First-principles data

crystal	space group	functional	computed maximum gap around the Fermi energy [eV]	computed energy of the lowest unoccupied state relative to the highest occupied state [eV]	expt.
Zn2SeTe	R3m	DFT-LDA	0.270	0.270	ZnSe0.5Te0.5 (alloy, F-43m): band gap = 2.12 eV